* CsNaH2O2 (Pm): PBEsol lowest optical phonon at the zone centre (negative if imaginary) -213.6 cm⁻¹
* β-MoSi2 (P6222), +1.2% biaxial strain in the (0001) plane: PET-OMAD-S (machine-learned potential) lowest optical phonon at the zone centre (negative if imaginary) 181.3 cm⁻¹
* Co2P (Fm-3m), on the lattice of Rh2P: MACE-MPA-0 (machine-learned potential) lowest optical phonon at the zone centre (negative if imaginary) 172.1 cm⁻¹
* Fe3LaSi2 (P6/mmm, No. 191): SevenNet-l3i5 (machine-learned potential) lowest optical phonon at the zone centre (negative if imaginary) 61.03 cm⁻¹
* Ag2Mg (Cmcm, No. 63), at 8 GPa: MACE-MPA-0 (machine-learned potential) lowest optical phonon at the zone centre (negative if imaginary) 54.39 cm⁻¹
* AlSc4N5 (C2/m, No. 12): PET-MAD-S 1.6 (machine-learned potential) lowest optical phonon at the zone centre (negative if imaginary) 212.2 cm⁻¹
* GeSiO4 (Cmmm, No. 65): LDA lowest optical phonon at the zone centre (negative if imaginary) 181.3 cm⁻¹, mean electronic relative permittivity 3.842, long-wavelength refractive index (mean over directions) 1.960
* PdIrGeSi (Pm, No. 6): PET-OMat-S (machine-learned potential) lowest optical phonon at the zone centre (negative if imaginary) 81.78 cm⁻¹